compound, symmetry, system, functional, remark, result
silicon, -, "Ga–Se defect pair (Ga(Si)–Se(Si)), charge 0, spin 1/2, about C3v symmetry, nucleus: Si with 3 Si at 2.34 Å and 1 Se at 2.49 Å, with the most spin, mean of 3 alike", HSE06, probably depends on the cell's size, net spin on the atom (in its Voronoi cell) 0.111 electrons; net s spin on the atom (in its PAW sphere) 0.004 electrons; net p spin on the atom (in its PAW sphere) 0.036 electrons; net d spin on the atom (in its PAW sphere) 0.001 electrons
carbon, Fd-3m, "substitutional Nb (Nb(C)), charge 0, spin 1/2, about D2d symmetry, nucleus: C with 4 C at 1.53 to 1.55 Å, 4.39 Å from the atom with the most spin, mean of 8 alike", r2SCAN on HSE06 geometries, -, net spin on the atom (in its Voronoi cell) 0.001 electrons
4H-silicon carbide, -, "S–Ti defect pair (S(C)–Ti(Si)), 4H polytype, charge +1, spin 1/2, on the quasi-cubic site of C and the quasi-cubic site of Si, about Cs symmetry, nucleus: Si with 4 C at 1.83 to 1.91 Å, 3.23 Å from the atom with the most spin, mean of 2 alike", HSE06, not fully relaxed, net spin on the atom (in its Voronoi cell) 0.005 electrons; net s spin on the atom (in its PAW sphere) 0.001 electrons; net p spin on the atom (in its PAW sphere) 0.002 electrons
HfZrO4, Pc, "La on Zr's site next to W on Hf's site, polar orthorhombic phase, Hf and Zr in alternate (001) planes, charge -1, spin 1, about C1 symmetry, nucleus: La with 8 O at 2.24 to 2.90 Å, part of the defect, 3.76 Å from the atom with the most spin", HSE06, -, net spin on the atom (in its Voronoi cell) 0.005 electrons; net d spin on the atom (in its PAW sphere) 0.003 electrons; net f spin on the atom (in its PAW sphere) 0.001 electrons
gallium phosphide, -, "Si–vacancy defect pair (Si(Ga)–V(P)), charge +1, spin 1/2, about Cs symmetry, nucleus: Ga with 3 P at 2.38 to 2.44 Å, 3.65 Å from the atom with the most spin, mean of 2 alike", r2SCAN on HSE06 geometries, this charge is never the stable one, net spin on the atom (in its Voronoi cell) 0.086 electrons
HfO2, Pca21, "Ta on Hf's site next to Y on Hf's site, charge -1, spin 1/2, about C1 symmetry, nucleus: Ta with 7 O at 1.95 to 2.29 Å, part of the defect and with the most spin", PBEsol on HSE06 geometries, the electron may be partly the host's own, net spin on the atom (in its Voronoi cell) 0.603 electrons
wurtzite AlN, P63mc, "Be on Al's site next to C on N's site, charge -1, spin 1/2, about C3v symmetry, nucleus: C with 3 Al at 1.90 Å, part of the defect and with the most spin", r2SCAN on HSE06 geometries, -, net spin on the atom (in its Voronoi cell) 0.649 electrons
hafnon (hafnium silicate), -, "Al–Y defect pair (Al(Si)–Y(Hf)), charge -1, spin 1/2, about Cs symmetry, nucleus: Y with 8 O at 2.17 to 2.40 Å, part of the defect, 2.28 Å from the atom with the most spin", r2SCAN on HSE06 geometries, -, net spin on the atom (in its Voronoi cell) -0.005 electrons
alpha-quartz silica, -, "As–Hf defect pair (As(Si)–Hf(Si)), charge 0, spin 1/2, about C1 symmetry, nucleus: Hf with 5 O at 1.91 to 2.84 Å, part of the defect, 3.24 Å from the atom with the most spin", DD-PBE0 on HSE06 geometries, this charge is never the stable one, net spin on the atom (in its Voronoi cell) 0.000 electrons
monoclinic ZrO2, P21/c, "C on O's site next to Mg on Zr's site, charge -1, spin 1/2, on the O site with 3 Zr at a mean 2.09 Å, about C1 symmetry, nucleus: Zr with 6 O at 2.05 to 2.29 Å and 1 C at 2.61 Å, 2.61 Å from the atom with the most spin", r2SCAN on HSE06 geometries, this charge is never the stable one, net spin on the atom (in its Voronoi cell) 0.092 electrons
gallium arsenide, -, "Zn–vacancy defect pair (Zn(Ga)–V(As)), charge -1, spin 1/2, about Cs symmetry, nucleus: Ga with 4 As at 2.45 to 2.46 Å, 4.15 Å from the atom with the most spin", r2SCAN on HSE06 geometries, this charge is never the stable one, net spin on the atom (in its Voronoi cell) 0.024 electrons
diamond-cubic Ge, Fd-3m, "Cd on Ge's site, at the measured lattice, charge -1, spin 1/2, about Cs symmetry, nucleus: Ge with 3 Ge at 2.42 to 2.43 Å and 1 Cd at 2.58 Å, with the most spin", PBEsol on HSE06 geometries, probably depends on the cell's size; sensitive to the k-mesh, net spin on the atom (in its Voronoi cell) 0.122 electrons
zinc blende Si0.5Ge0.5, -, "Ni substitutional on Si (Ni(Si)), an ordered alloy, charge -1, spin 1/2, about Cs symmetry, nucleus: Si with 4 Ge at 2.40 to 2.42 Å, 3.74 Å from the atom with the most spin, mean of 2 alike", PBEsol on HSE06 geometries, not the lowest state that a search found; not HSE06's ground state, net spin on the atom (in its Voronoi cell) 0.017 electrons
cubic Y2O3, Ia-3, "Ge on Y's site next to a vacancy of O, charge 0, spin 1/2, on the Y site with 6 O at a mean 2.28 Å, about C1 symmetry, nucleus: Y with 5 O at 2.17 to 2.31 Å, 3.71 Å from the atom with the most spin", PBEsol on HSE06 geometries, this charge is never the stable one, net spin on the atom (in its Voronoi cell) 0.098 electrons
hexagonal lanthana, P-3m1, "Si–Zr defect pair (Si(La)–Zr(La)), charge +1, spin 1/2, about Cs symmetry, nucleus: La with 7 O at 2.40 to 2.66 Å, 4.01 Å from the atom with the most spin, mean of 2 alike", HSE06, this charge is never the stable one, net spin on the atom (in its Voronoi cell) 0.004 electrons; net d spin on the atom (in its PAW sphere) 0.002 electrons; net f spin on the atom (in its PAW sphere) 0.001 electrons
rutile titanium dioxide, -, "Pd substitutional on Ti (Pd(Ti)), charge +1, spin 1/2, about C1 symmetry, nucleus: Pd with 6 O at 1.94 to 1.98 Å, part of the defect, 1.94 Å from the atom with the most spin", HSE06, "a lower, rearranged state exists", net spin on the atom (in its Voronoi cell) 0.077 electrons; net s spin on the atom (in its PAW sphere) -0.001 electrons; net p spin on the atom (in its PAW sphere) -0.003 electrons; net d spin on the atom (in its PAW sphere) 0.079 electrons
gallium nitride, -, "Mn–Li defect pair (Mn(Ga)–Li(i)), charge +1, spin 2, about C1 symmetry, nucleus: Ga with 4 N at 1.93 to 1.96 Å, 3.01 Å from the atom with the most spin", DD-PBE0 on HSE06 geometries, -, net spin on the atom (in its Voronoi cell) 0.009 electrons
zircon-type ZrSiO4, -, "La substitutional on Zr (La(Zr)), charge +1, spin 1, about C1 symmetry, nucleus: Si with 4 O at 1.60 to 1.65 Å, 1.65 Å from the atom with the most spin", DD-PBE0 on HSE06 geometries, the defect's images may have set the spin's place, net spin on the atom (in its Voronoi cell) -0.008 electrons